Computed values

| Crystal | Space group | Case | Functional | Remark | Result |
|---|---|---|---|---|---|
| Sr3VPO8 | R3m | at p = 5 GPa | DFT-PBEsol | without LO-TO splitting | maximum zone-center phonon frequency (no LO-TO splitting) 1027 cm⁻¹ |
| AcLaTl2Se2S2 | P2/m | +0.75% shear, axes [010] and [100] | DFT-r2SCAN | - | lowest Γ-point phonon frequency excluding acoustic modes (imaginary reported as negative) 18.49 cm⁻¹; ⟨ε_∞⟩ 6.370; directionally averaged long-wavelength refractive index 2.524 |
| TiZrCrMo3 | R3m | - | DFT-HSE06 | - | heat of formation 0.2 eV atom⁻¹ |
| CuNiO2 | Pmmm | - | PBEsol+DMFT | - | largest persistent d-electron local moment in the paramagnet 1.874 μ_B; largest instantaneous d-electron local moment 1.905 μ_B |
| Hf3STe3Se2 | P1 | - | rVV10 | - | a 6.721 angstrom; length of lattice vector b 6.721 angstrom; cell parameter along the c axis 7.553 angstrom; ρ 7.155 g cm⁻³; mean nearest-neighbour distance 2.708 angstrom |
| Ag5Sn | P-62m | +2% biaxial strain in the (0001) plane | DFT-HSE06 | doubtful | strain energy 6.832 meV/atom |
| Cs2NaTaSe4 | I-42m | - | DFT-PBEsol | - | computed energy band gap 2.0 eV |
| LaAlWO6 | P312 | - | DFT-PBEsol | - | static dielectric constant κ 27 |